HfVS4 [I-4], spins alternating (101) planes by DFT (r2SCAN) (remark: doubtful: it includes the strain energy of another functional's geometry) -> energy relative to the ferromagnetically initialized configuration 8.09 meV per V atom
VSrF6 [R-3m], no spin by LDA+U (remark: doubtful: it includes the strain energy of another functional's geometry) -> energy relative to the ferromagnetically initialized configuration 849.9 meV per V atom
MgVN2 [R-3m], spins alternating (0001) planes by HISS (remark: doubtful: it includes the strain energy of another functional's geometry) -> energy relative to the ferromagnetically initialized configuration -0.93 meV per V atom
VCaRbI2Cl4 [C2], spins alternating (010) planes by DFT (r2SCAN) (remark: doubtful: it includes the strain energy of another functional's geometry) -> energy relative to the ferromagnetically initialized configuration -0.63 meV per V atom
GaV3O8 [Cm], spins alternating (010) planes by GAM (remark: doubtful: it includes the strain energy of another functional's geometry) -> energy relative to the ferromagnetically initialized configuration 10.52 meV per V atom
VNbS2Se2 [P-3m1], spins alternating (0001) planes by optB86b-vdW (remark: doubtful: it includes the strain energy of another functional's geometry) -> energy relative to the ferromagnetically initialized configuration -6.14 meV per V atom
VZrHfTe6 [Cm], spins alternating (010) planes by rVV10 (remark: doubtful) -> energy relative to the ferromagnetically initialized configuration 5.56 meV per V atom
VBr3 [C2/m], no spin by DFT (LDA) (remark: doubtful: it includes the strain energy of another functional's geometry) -> energy relative to the ferromagnetically initialized configuration 111.4 meV per V atom